Formula; Symmetry; Method; ΔEf [eV atom⁻¹]; experiment
Bi2ZrO5; P-4; r2SCAN+rVV10; -2.23; -
Sc2RhSb; Fm-3m; DFT (r2SCAN); -0.77; -
rocksalt AlN; -; DFT (PBEsol); -1.37; AlN (wurtzite, P63mc): formation enthalpy -318.4 kJ/mol (300 K)
TiFeZn; P3m1; DFT (r2SCAN); -0.22; -
Ge3TaSb23Se43; R3; r2SCAN+rVV10; -0.23; -
TiTa2Mn; F-43m; DFT (r2SCAN); 0.06; -
YScMnNiIr; Cm; DFT (r2SCAN); -0.58; -
Fe2PdSn; P3m1; DFT (r2SCAN); -0.22; -